Computed values

## orthorhombic Ag<sub>3</sub>LiS<sub>2</sub> in Ibam
vdW-DF results
volume: 24 Å³/atom

## manganese(II) iodide, 2D sheet
r2SCAN results
ionization energy: 6.0 eV